DFT results

AK13 run on ZrSi₃C₄ in P4̄m2, no. 115 (remark: doubtful) finished: mean electron mass = 0.61 electron masses
M06-2X run on Cd5HgSe4Te2 in P3m1, +1.5% uniaxial strain along [11-20] finished: computed smallest direct gap = 2.929 eV